Simulation summary

DFT-HSE06 run on WSi5C6 [Pmm2] finished: electronic density of states near the Fermi level (within about 0.4 eV) = 0.130 states/eV per atom
DFT-PBEsol run on TiCoNiCu [F-43m], Rh_Ni defect, sublattice concentration 1/8 finished: electronic density of states near the Fermi level (within about 0.4 eV) = 0.576 states/eV per atom